First-principles data

- bare NiSi(010), in the setting Pnma, whose b is the shortest axis, surface Ni atom (bonded to 3 Si, and to O of the adsorbate; level with the adsorbate-free surface's top heavy atom; one of 2 alike) beside reacted O3 (split into O (on Si) and 2 × O (on Ni and Si)), coverage 0.89 per nm²: RPBE ΔSCF on r2SCAN+rVV10 geometries (remark: its lab check passed, but had no case like this; the thin slab distorts; the surface is metastable, as it has a lower form; its calibration, in a metal, may not carry over; other products may be lower) Ni 2p3/2 core-level binding energy relative to E_F (calibrated against one experimental peak) 852.52 eV
- clean (110) surface of NiAl, surface Ni atom (bonded to H, 6 Al and 4 Ni, and to Si of the adsorbate; 0.1 Å above the adsorbate-free surface's top heavy atom; one of 2 alike) beside intact adsorbed SiH2Cl2, adsorbate coverage of 1.08 per nm²: RPBE ΔSCF on r2SCAN+rVV10 geometries (remark: its lab check passed, but had no case like this; partly dissociated, with a bond stretched by over 18%) Ni 2p3/2 core-level binding energy relative to E_F (calibrated against one experimental peak) 853.39 eV, XPS chemical shift of Ni 2p3/2 from the substrate component 0.52 eV